First-principles data

RuSe$_{2}$ (space group Pa-3, no. 205), (001)-oriented surface, 12.0 Å thick film | HSE06@PBE | ionization potential: 5.6 eV
LaBiAl$_{2}$O$_{6}$ (space group Imm2, no. 44), point defect P$_{\mathrm{O}}$ (site 2 of 3), dopant: P, 2.78% | DD-RSH-CAM | total spin magnetic moment of the cell: 1 Bohr magnetons | highest spin moment of any atom: 0.231 Bohr magnetons
thortveitite-type In$_{2}$Ge$_{2}$O$_{7}$, point defect B$_{\mathrm{Ge}}$, substituted fraction x = 1/6 | HSE06 | theoretical largest energy gap near the Fermi level: 2.465 eV | theoretical energy gap between occupied and unoccupied states: 2.465 eV | total spin magnetic moment of the cell: 1 Bohr magnetons | highest spin moment of any atom: 0.409 Bohr magnetons [experiment: undoped In2Ge2O7 (C2/m): band gap = 4.43 eV]
CdNb$_{2}$O$_{6}$ (space group Amm2, no. 38) | PBEsol (remark: doubtful) | orientationally averaged effective hole mass (harmonic average): 2.990 m₀